Calculated properties

| compound | system | theory | remark | C_Q (e²qQ/h) of ¹⁷O [MHz] |
|---|---|---|---|---|
| InGaZnO$_{4}$ (amorphous, low density, 5.53 g/cm³) | O atom (bonded to 1 In and 2 Ga at 1.85 to 2.20 Å), melt-quench model no. 3, without defects | HSE06 on r²SCAN geometries | such values missed their lab check; a learned potential made the glass | 5.76 |